First-principles data

Crystal; System; Theory; Remark; Result
Ir(CH2CHCH2)3(ad) → Ir(CH2CHCH2)2(CH2CHCH)(ad) + H(ad) on Al/Ir-terminated IrAl(110) precovered with CH2CHCH2 at 2.8 × 10¹⁴ cm⁻²; 1.79 nm² of surface per periodic cell; optB88-vdW//rev-vdW-DF2; the same calculation in rev-vdW-DF2 missed its lab check on clean surfaces' barriers; "activation energy from the adsorbed reactant 0.63 eV; apparent activation energy relative to the gas-phase reactant -0.21 eV"
gaseous TiCl4(NMe3); name: tetrachloro(trimethylamine)titanium; ωB97M-V//ωB97X-D3(BJ); -; "proportion of Ti 3d character in the extra electron's orbital in the optimised anion structure 77 %; proportion of Cl 3p character in the extra electron's orbital in the optimised anion structure 16 %; weight of the relaxed anion's excess-electron orbital outside the span of the occupied free-atom shells 7 %; RMS orbital radius of the additional electron in the relaxed negative ion 1.3 Å"